{"formula": "BaGa4O7", "sg": "P63/m", "xc": "r²SCAN", "frequency of the strongest IR mode [cm^-1]": 450, "intensity of the strongest infrared line [km/mol]": 2132, "total IR intensity [km/mol]": 7596, "maximum polar LO phonon wavenumber [cm^-1]": 818}
{"formula": "bismuth tungsten oxide Bi2W2O9", "sg": "Pbcn", "xc": "r²SCAN", "frequency of the strongest IR mode [cm^-1]": 713, "intensity of the strongest infrared line [km/mol]": 3179, "total IR intensity [km/mol]": 21133, "maximum polar LO phonon wavenumber [cm^-1]": 1011}
{"formula": "Ba4La2Cu6O13", "sg": "Fmmm", "xc": "r2SCAN and HSE06", "frequency of the strongest IR mode [cm^-1]": 334, "intensity of the strongest infrared line [km/mol]": 2629, "total IR intensity [km/mol]": 16480, "maximum polar LO phonon wavenumber [cm^-1]": 676}
{"formula": "barium hafnium oxide Ba2Hf7O16", "sg": "R-3", "xc": "r²SCAN", "frequency of the strongest IR mode [cm^-1]": 295, "intensity of the strongest infrared line [km/mol]": 6579, "total IR intensity [km/mol]": 25617, "maximum polar LO phonon wavenumber [cm^-1]": 709}